Calculated properties

[r²SCAN+rVV10] WP6F18 (space group R-3, No. 148): bulk modulus K = 16 GPa
[r2SCAN meta-GGA] CaAg3 (space group P63/mmc): bulk modulus K = 53 GPa